Calculated properties

Q: What does r²SCAN+rVV10 give for oxygen-deficient ferroelectric o-phase ZrO₂ (Pca2_1), uncompensated, O-site vacancy fraction 3.12% ((111)-oriented film under +2% in-plane biaxial strain, Zr₃₂O₆₂ cell, homogeneous switching through the tetragonal structure)?
A: The mean travel of the anions relative to the cations is 0.563 Å and the effective charge of an anion over its travel is -1.96 e.

Q: What does r²SCAN+rVV10 give for Si/Sn co-substituted Pca2₁ ZrO₂ (Si on 3.12% of cation sites, Sn on 3.12% of cation sites) (at zero stress, one Zr₃₀SiSnO₆₄ SQS realization, spatially uniform switching, roles of polar and spacer layers exchanged)?
A: The mean travel of the anions relative to the cations is 0.428 Å and the effective charge of an anion over its travel is -1.95 e.